Simulation summary

V2Fe4H [P4/mmm] | DFT (r2SCAN) | density: 7.17 g/cm³ | energy above competing phases: 59 meV/atom | cohesive energy: 4.42 eV/atom | states at Fermi level: 0.45 per eV per atom